First-principles data

- trigonal Hf2ZrSiC4 [P3m1, no. 156]: DFT-r2SCAN energy of formation -0.3 eV per atom
- tetragonal AgCu9(101) surface [P4/mmm, no. 123], 5.1 Å thick film: HSEsol (remark: doubtful: the k-mesh, or the interpolation on it, may be too coarse) density of states within about 0.2 eV of the Fermi level 0.283 states/eV per atom
- SnHgSe2 [R3m], sheet, 1 layer: DFT (LDA) (remark: doubtful) electron affinity 4.7 eV
- tetragonal CsZn4P3 [P4/mmm, no. 123], selenium replacing phosphorus (8-fold site), 1 out of 12: DFT-r2SCAN (remark: doubtful) substitution energy 0.0 eV
- hexagonal Zr2Sn [P63/mmc, no. 194], molybdenum replacing zirconium (11-fold site), 1 out of 24: BEEF-vdW substitution energy 1.6 eV
- Cu2SnCl6 [R-3]: vdW-DF-cx (remark: doubtful) hole mass (harmonic mean over directions) 3.954 m_e
- MoNi2Zn, film with its surfaces parallel to the (110) planes, ~7 Å thick, outermost Mo replaced by Cr: DFT-r2SCAN work function 4.5 eV
- Cs2In2As2S, film with its surfaces parallel to the (110) planes, film thickness ~12 Å, plane indexed on the ordered lattice, K replacing the outermost Cs atoms: DFT-PBEsol ionization potential 3.8 eV
- tetragonal TaNi2Al5(100) surface [I4/mmm, no. 139], 5.9 Å thick film: DFT-PBEsol work function 4.5 eV
- monoclinic Y2RhSi2(010) surface [C2/m, no. 12], 4.2 Å thick film: DFT-r2SCAN mean distance to the nearest neighbour 2.540 Å, distance between the film's outermost nuclei 2.300 Å, shortest distance between two atoms 2.331 Å
- trigonal CaMg2PBi(11-20) surface [P3m1, no. 156], 8.9 Å thick film: HISS calculated band gap 1.6 eV
- Ta2WS5Se [Cm], N substituting for S (site 3 of 3), 1 in 20: r2SCAN+SOC (remark: doubtful: it includes the strain energy of another functional's geometry) substitution energy 1.3 eV
- trigonal VPt3Te8 [P-3m1, no. 164]: PBEsol+DMFT largest lasting moment of a d shell in the paramagnet 2.492 μB, largest instantaneous moment of a d shell 2.830 μB
- ScRh2NiB [P4/mmm], neutral B vacancy, 30-atom cell, from the pure elements: DFT-PBEsol defect formation energy 1.2 eV
- rhombohedral Mo3N2(10-11) surface [R-3m, no. 166], 9.8 Å thick film: HSE12s work function 4.5 eV
- In7NAs6 [R3m], neutral In vacancy (site 2 of 7), 42-atom cell, from the pure elements: DFT (LDA) (remark: doubtful: it includes the strain energy of another functional's geometry) defect formation energy 2.6 eV
- rutile VO2 [P42/mnm], Cd substituting for V, 1 in 8: DFT-HSE06 net spin moment of the cell 5 μB, largest spin moment on one atom 1.527 μB
- CdO (cadmium oxide), film with its surfaces parallel to the (110) planes, ~11 Å thick, outermost Cd replaced by Mg: DFT-r2SCAN electron affinity 4.0 eV
- Mn2FeSn [F-43m], (110) surface, 8.4 Å film: HISS net moment 2.8 μB per atom
- hexagonal NbAuIn [P63/mmc, no. 194]: DFT-r2SCAN lattice constant a 4.664 Å, lattice constant c 5.973 Å, density 11.94 g/cm³, mean distance to the nearest neighbour 2.790 Å, mean distance from Au to its 11 nearest neighbours 2.957 Å
- orthorhombic SrThBr6 [Pmma, no. 51]: rVV10 calculated band gap 2.3 eV
- cubic ordered Ba0.5Sr0.5Mg2 [F-43m, no. 216], neutral native barium interstitial, simulation box of 24 atoms: M06-SX density of states within about 0.4 eV of the Fermi level 0.537 states/eV per atom
- tetragonal LiSr2RuO6(100) surface [I4/m, no. 87], 5.4 Å thick film: DFT-HSE06 largest spin moment on one atom 1.012 μB
- rhombohedral ordered BaSe0.5Te0.5(11-20) surface [R-3m, no. 166], 19.0 Å thick film: SevenNet-l3i5 (machine-learned potential) surface energy 0.5 J/m²